S hopping along Si²⁺-O-Si⁴⁺ at a Si(001)/SiO2 interface, model A (across 29: Si-O-Si 171°) by PET-MAD (a learned potential) -> ΔE_f referenced to the same atom in the Si crystal 1.89 eV, activation barrier E_a for the diffusion jump 0.766 eV